Simulation summary

NbTaC (P3m1, #156) / HSE06 (remark: doubtful: it includes the strain energy of another functional's geometry) / enthalpy of formation: -0.73 eV/atom
GaPd6Sr2 (C2/m, #12) / HSE06 / enthalpy of formation: -0.74 eV/atom